DFT results

BLYP predicts that VCoSe4 in Cmmm has a N(E) within ~0.2 eV of EF of 1.139 states/eV per atom.
PBEsol+D3(BJ) gives MgZn5Sb4 in P-42m (at 4.5 GPa) (remark: doubtful) a N(E) within ~0.2 eV of EF of 0.172 states/eV per atom.
r2SCAN meta-GGA gives InCrScC in P-6m2 a N(E) within ~0.2 eV of EF of 0.452 states/eV per atom, a spin polarisation near the Fermi level of -9.67 % and a largest local spin magnetic moment μ_spin of 2.352 μB.
DFT (PBEsol) predicts that CuSr2O3 in Immm (-1.5% axial strain in the [010] direction) has a N(E) within ~0.2 eV of EF of 0.119 states/eV per atom, an E_strain of 1.862 meV atom⁻¹ and a uniaxial stress (tension positive) of -2.929 GPa.
PBE+SOC gives WC-type TaC in P-6m2 a N(E) within ~0.2 eV of EF of 0.765 states/eV per atom and a mean Fermi speed of 3.821 10⁵ m/s.
DFT-LDA predicts that AlCoTi4N2 in P-6m2 (at a pressure of 4.5 GPa) has a N(E) within ~0.2 eV of EF of 0.719 states/eV per atom.
DFT (PBEsol) gives WBaSb2 in I4/mmm (remark: doubtful) a N(E) within ~0.2 eV of EF of 0.434 states/eV per atom.
DFT-LDA gives SnCaLi2O4 in P-3m1 (remark: doubtful) a N(E) within ~0.2 eV of EF of 0.158 states/eV per atom.